DFT results

Compound; Space group; Method; Result
In2Fr2As2O; #12; r2SCAN+rVV10; "electric field gradient Vzz at As 6.13 ×10²¹ V/m²; EFG asymmetry parameter η at the As site 0.94; As quadrupolar coupling magnitude 46.1 MHz; highest As NQR frequency 26.2 MHz; electric field gradient Vzz at O 11.1 ×10²¹ V/m²; EFG asymmetry parameter η at the O site 0.11"
AuCdRbSe2; #67; r2SCAN+rVV10; "electric field gradient Vzz at Se -9.47 ×10²¹ V/m²; EFG asymmetry parameter η at the Se site 0.98"
Ru2YLaSi4; #6; r2SCAN meta-GGA; "electric field gradient Vzz at La 2.08 ×10²¹ V/m²; EFG asymmetry parameter η at the La site 0.07; La quadrupolar coupling magnitude 10.4 MHz; highest La NQR frequency 2.22 MHz; electric field gradient Vzz at Y -2.03 ×10²¹ V/m²; EFG asymmetry parameter η at the Y site 0.88"
CaCr3(P2O7)2; P21/c; r2SCAN+U; "electric field gradient Vzz at Ca -4.91 ×10²¹ V/m²; EFG asymmetry parameter η at the Ca site 0.33; Ca quadrupolar coupling magnitude 4.84 MHz; highest Ca NQR frequency 1.03 MHz"
SnFe3Ta2; #194; r2SCAN meta-GGA; "electric field gradient Vzz at Sn -4.05 ×10²¹ V/m²; EFG asymmetry parameter η at the Sn site 0.00"
La2PdPt3Sn2; P3m1; r2SCAN meta-GGA; "electric field gradient Vzz at Pd 3.25 ×10²¹ V/m²; EFG asymmetry parameter η at the Pd site 0.00; Pd quadrupolar coupling magnitude 51.9 MHz; highest Pd NQR frequency 15.6 MHz"
Tl2MoOF5; I4mm; r2SCAN+U+rVV10; "electric field gradient Vzz at O -6.18 ×10²¹ V/m²; EFG asymmetry parameter η at the O site 0.00; O quadrupolar coupling magnitude 3.83 MHz; highest O NQR frequency 1.15 MHz"
Al3Ni2Mg; #123; r2SCAN meta-GGA; "electric field gradient Vzz at Mg -0.07 ×10²¹ V/m²; EFG asymmetry parameter η at the Mg site 0.00; Mg quadrupolar coupling magnitude 0.334 MHz; highest Mg NQR frequency 0.100 MHz; electric field gradient Vzz at Ni 0.04 ×10²¹ V/m²"